compound  symmetry  system  theory  result
tetragonal Ti₃Ni₁₃  P4/mmm, #123  (114) slab  GGA-PBEsol  work function 5.0 eV
CaCdGe2As4  I-4  -  r²SCAN  formation energy -0.3 eV/atom
tetragonal SrInBi  P4/nmm, #129  -  r2SCAN, from the optical spectrum  plasma energy of the free electrons 2.61 eV
monoclinic CuGeO₃ (copper metagermanate)  P2₁/c, #14  -  r2SCAN+U  lowest optical vibration at Γ 93 cm⁻¹